Calculated properties

substitutional titanium at the Hf site in the 180° polarization domain wall lying on (010) in Pca2_1 HfO2, tetragonal order parameter of opposite sign on the two sides, polar layers in registry, local Pbca stacking, charge q = 0, defect at (0, 0, 0) referred to the nonpolar parent cell, 53 Å² of wall per defect, wall moves by O shifting across the cation plane by r²SCAN on r²SCAN+rVV10 geometries (remark: not checked against measurements) -> energy barrier for the domain wall to step through the defect in the easier direction 0.752 eV, E_b (wall step through the defect, harder direction) 0.757 eV, E_a for domain-wall motion past the defect (overall, easy direction) 0.907 eV, overall activation energy for the domain wall to cross the defect, harder direction 0.907 eV, activation energy for motion of an equal area of pristine domain wall 0.856 eV
zinc-blende AlAs (space group F-43m), Sb on As's site, neutral, 1e20 defects/cm³ by PBEsol (partly with r²SCAN force constants) + T-matrix and Boltzmann transport (remark: the same calculation in r2SCAN missed its lab check) -> lattice thermal conductivity κ_L at 300 K in the mass-only approximation for defect scattering 49.0 W m-1 K-1, lattice thermal conductivity at 300 K with defect scattering from force-constant changes only 61.1 W m-1 K-1
substitutional Zr at the Al site of the Σ5 (210)[001] symmetric tilt grain boundary in CsCl-type NiAl, 0.73 nm² per solute atom by DFT-r2SCAN (remark: not checked against measurements) -> solute binding energy at the most stable site relative to a substitutional site in bulk NiAl, negative if bound -1.47 eV
Ta(CH3)2Cl(ads) → Ta(CH3)2(ads) + Cl(ads) on ε-TaN(10-11) (N termination) by optB88-vdW//rev-vdW-DF2 (remark: this method puts whole depositions too far uphill) -> reaction energy with each species adsorbed separately -0.40 eV
a-InGaZnO4 (low density, 4.75 g/cc), O atom (bonded to 2 In, 1 Ga and 1 Zn; 2.74 Å from the defect) at an O vacancy holding one H (charge +1; as H on metal; the missing O was bonded to 1 In and 3 Zn; nearest metals Zn at 1.9 Å, In at 1.9 Å, Zn at 2.0 Å, Zn at 3.1 Å and Zn at 3.2 Å) by DFT-r2SCAN (remark: such values missed their lab check; a learned potential made the glass) -> ¹⁷O C_Q 3.49 MHz, quadrupole asymmetry parameter η 0.30
post-reaction complex for the gas-phase ligand metathesis TaCl5 + Zn(C2H5)2 → Ta(C2H5)Cl4 + Zn(C2H5)Cl, total electron spin 0 by r²SCAN-D4//ωB97X-D3(BJ) (remark: not checked against measurements) -> relative enthalpy at 298 K (vs. separated reactants) -96.6 kJ/mol
hcp osmium, orientation-averaged, single crystal, diffuse surface scattering (p = 0) by PBEsol + a Boltzmann size-effect model (remark: not checked against measurements) -> line resistivity at 295 K (5 nm CD, aspect ratio 1) 18.4 micro-ohm cm, line resistivity at 295 K (10 nm CD, aspect ratio 1) 12.6 micro-ohm cm, line resistivity at 295 K (20 nm CD, aspect ratio 1) 9.62 micro-ohm cm, line resistivity at 295 K (50 nm CD, aspect ratio 1) 7.95 micro-ohm cm
CO adsorbed on hydroxylated rutile SnO2(110), with 4.7 terminal OH and 4.7 bridging OH per nm², coverage 0.78 per nm², reacted: CO2 (with O from the surface, unbound) by rev-vdW-DF2//r²SCAN+rVV10 (remark: not checked against measurements; electrons probably enter the slab's conduction band, so it's sensitive to the cell and method; depends on the slab's thickness; other products may be lower) -> reactive adsorption energy from the gas (negative if exothermic) -0.50 eV
monoclinic hafnia (space group P21/c), interstitial Au (Au_i), spin magnetic moments of 0 and 1 μB in charge states +1 and 0, respectively by HISS (remark: one charge is never the lowest (negative U)) -> configuration coordinate displacement ΔQ for the +1/0 transition 2.92 amu^½ Å, largest single-atom relaxation between charge states +1 and 0 0.22 Å
monoclinic zirconium dioxide (space group P21/c), H substitutional on O (H_O), orientation average for 1×10²⁰ defects per cm³ of charge +1 on 3-coordinated O sites, excluding phonon scattering by free carriers by r²SCAN + T-matrix and Boltzmann transport (remark: this method missed its lab check on dopants that give free carriers; the defect's scattering is probably a little low; the host's anharmonic force constants fit less well than usual) -> phonon thermal conductivity degradation (T = 300 K) 5.9 %, 300 K thermal resistivity rise due to defects 5.9 m K/kW
clean (111) facet of Cu, reaction Ru(EtCp)2 → C14H17Ru* + H* (by C-H scission; Ru(EtCp)2 = bis(ethylcyclopentadienyl)ruthenium) at a full inhibitor layer of 2,2,6,6-tetramethyl-3,5-heptanedione (enol) (bound by Hthd → C11H19O2* + ½ H2; 1.3 per nm²), cell footprint 1.48 nm² by r²SCAN+rVV10 (remark: the inhibitors move aside, over an unknown barrier) -> partial charge of the reacting Cu atom at the transition state from Bader analysis 0.17 e, partial charge of the reacting C atom at the transition state from Bader analysis -0.18 e, partial charge of the reacting H atom at the transition state from Bader analysis -0.13 e
bcc Mo(110) / Ca-terminated CrB-type CaSi(010) junction, bottom-to-top order, 15:6 surface-cell match, maximum strain 0.5%, 19° twist between close-packed rows of successive crystals by r²SCAN + Landauer transport (remark: this method missed its lab check on sharp joins of pure metals; an idealized interface; may not be converged; sensitive to the cell, as the crystal has few channels; a lower structure may exist) -> resistance-area product 9.65 fΩ m², mean probability of electron backscattering into the lower Mo for incidence from that side 93.3 %, ⟨R⟩ from the top CaSi side 53.4 %, Landauer conductance divided by cross-sectional area 0.07606 ×10¹⁵ S/m²